According to r2SCAN meta-GGA, MgPbSSe (space group P-6m2, #187) has a hole effective mass (harmonic mean over directions) of 0.345 m₀. According to DFT (PBEsol), ZnTa₂O₆ (space group Imm2, #44) has a hole effective mass (harmonic mean over directions) of 1.553 m₀, a polycrystalline shear modulus in the Voigt-Reuss-Hill approximation of 80.35 GPa, a Hill-averaged Young's modulus of 210.6 GPa, a Hill-averaged Poisson ratio of 0.310 and an aggregate compressional wave velocity VP of 6.031 km/s. At the r2SCAN meta-GGA level, Be₃Zn₃Si₅GeAs₁₂ (space group P1, #1) shows a hole effective mass (harmonic mean over directions) of 0.231 m₀ and an alloy formation enthalpy from the C2 parent compounds BeZnSi₂As₄ and BeZnGe₂As₄ of -0.139 meV per atom. According to vdW-DF2, Cs₂PdTeO₆ (space group P-3m1, #164) (remark: doubtful) has a hole effective mass (harmonic mean over directions) of 5.866 m₀. According to N12, InAl3As2Sb2 (space group Cm) has a hole effective mass (harmonic mean over directions) of 0.180 m₀, a polycrystalline shear modulus in the Voigt-Reuss-Hill approximation of 31.43 GPa, a Hill-averaged Young's modulus of 79.88 GPa, a Hill-averaged Poisson ratio of 0.271, an empirical-model Hv of 4.746 GPa and an aggregate compressional wave velocity VP of 4.670 km/s. According to TASK, ordered FrBr₀.₈I₀.₂ (space group Immm, #71) (remark: doubtful) has a hole effective mass (harmonic mean over directions) of 1.594 m₀. At the r²SCAN+D3(BJ)+SOC level, ordered Cd₀.₂Zn₀.₈S₀.₄Te₀.₆ (space group R3m, #160) shows a hole effective mass (harmonic mean over directions) of 0.230 m₀. According to HSEsol, ScOBr (space group Pmmn, #59) (remark: doubtful) has a hole effective mass (harmonic mean over directions) of 1.486 m₀.